Simulation summary

compound, space group, theory, theoretical density [g/cc], signed distance to the hull of all other phases (positive above) [meV/atom], N(E_F) [per eV per atom]
Ag₃BiSe₄, #12, r2SCAN, 7.58, 27, 0.36